## Rh2YAs2 (P4/nmm), neutral missing rhodium atom (5-fold site), 30-atom cell
HSEsol results
mean density of states in a window of roughly ±0.4 eV centred on EF: 0.382 states/eV per atom

## SrMgAlSn2 (I-4m2), neutral N interstitial, 45-atom cell
vdW-DF-C09 results
mean density of states in a window of roughly ±0.4 eV centred on EF: 0.359 states/eV per atom